First-principles data

- as-grown Ge:Ga (Ga concentration 10^20.05 cm⁻³, growth at 700 °C): VASP (PBEsol with hybrid band edges) log₁₀(p/cm⁻³) 20.05, log10 of the compensating charge density in cm⁻³ 12.63, log₁₀ solid solubility (cm⁻³) 20.49